{"compound": "Ga2Se2S", "space_group": "P1", "system": "neutral S-on-Se antisite (site 3 of 4), 30-atom cell", "method": "PBE", "calculated largest E_g near the Fermi energy [eV]": 1.143, "calculated electronic gap between occupied and empty levels [eV]": 1.143}
{"compound": "Cd3Hg2S4Se", "space_group": "No. 8", "system": "neutral S interstitial (S_i), periodic cell with 30 atoms", "method": "HSE06", "remark": "doubtful", "calculated largest E_g near the Fermi energy [eV]": 0.894}